First-principles data

compound; space group; system; theory; remark; isotropic component of the ⁹¹Zr hyperfine tensor [MHz]
monoclinic zirconium dioxide; -; substitutional germanium impurity at the zirconium site next to a substitutional silicon impurity at the zirconium site, charge +1, spin 1/2, about C1 symmetry, nucleus: Zr with 7 O at 2.04 to 2.29 Å, 2.19 Å from the atom with the most spin; r²SCAN on HSE06 geometries; "the isotropic part is numerically unsure by about 3 MHz; the isotropic part lacks core polarization; in a test radical the isotropic part was over 25% off the all-electron value"; 5.67
HfZrO4; Pc; Y on Hf's site next to interstitial H, polar orthorhombic phase, Hf and Zr in alternate (001) planes, charge -1, spin 1/2, about C1 symmetry, nucleus: Zr with 7 O at 2.10 to 2.30 Å and 1 H at 2.57 Å, with the most spin; PBEsol on HSE06 geometries; "hardly checked against measurements for such a metal; this charge is never the stable one; much of the isotropic part may be the PAW potential's error; the isotropic part is numerically unsure by about 3 MHz; the orbital term is left out, and may be large; the isotropic part lacks core polarization"; 17.2